BEEF-vdW gives Sc2ZrTiCo4 (P4/mmm, tetragonal) (+3.6% equibiaxial strain in (100)) a density of states N(E) averaged over approximately EF ± 0.2 eV of 0.506 states/eV per atom, a spin polarisation in the vicinity of the Fermi level of 53.96 % and a maximum atom-resolved spin moment of 0.965 μB.

EAM (force field) predicts that W2MoCo2Ni7 (C2/m) (-3% biaxial strain in the (010) plane) (remark: doubtful: it relaxed to a cell whose proportions differ from the given one's by over 8%) has a total energy per atom referenced to zero strain of 23.92 meV per atom and an average in-plane stress (tensile positive) of -10.79 GPa.

HSE06 gives HfMo3Se2Te6 (P3m1, trigonal) (ε_[0001] = +2.4%, uniaxial) a density of states N(E) averaged over approximately EF ± 0.4 eV of 0.136 states/eV per atom.

rVV10 gives C14H12N2O4 (P-1, triclinic) (-0.8% equibiaxial strain in (001)) (remark: doubtful) an electron effective mass of 3.56 m0.